HfAu₂Al (space group Fm-3m, no. 225) was studied in N12, where its density of states within about 0.2 eV of the Fermi level equals 0.307 states/eV per atom and its mean Fermi velocity equals 7.916 10⁵ m/s. Within WC, Nb2C (space group P-3m1) is found to have a density of states within about 0.2 eV of the Fermi level of 0.471 states/eV per atom and a mean Fermi velocity of 2.922 10⁵ m/s. Within r²SCAN+D3(BJ)+SOC, eta-AuSn₄ (space group Ccce, no. 68) is found to have a density of states within about 0.2 eV of the Fermi level of 0.402 states/eV per atom. Within LDA, Mg₃Cu₂In (space group P4/mmm, no. 123) is found to have a density of states within about 0.2 eV of the Fermi level of 0.295 states/eV per atom. Nb₂W₃Mo₄ (space group P-3m1, no. 164) (+0.5% equibiaxial strain in (0001)) was studied in HLE17, where its density of states within about 0.2 eV of the Fermi level equals 0.577 states/eV per atom. WRh4 (space group I4/m) (on the lattice of CrRh4) was studied in LDA, where its density of states within about 0.2 eV of the Fermi level equals 1.136 states/eV per atom. Within PBEsol, CaPdZn₆ (space group P4/mmm, no. 123) is found to have a density of states within about 0.2 eV of the Fermi level of 0.450 states/eV per atom. MoSiC2 (space group R3m) was studied in sX-LDA, where its density of states within about 0.2 eV of the Fermi level equals 0.247 states/eV per atom and its mean Fermi velocity equals 4.251 10⁵ m/s.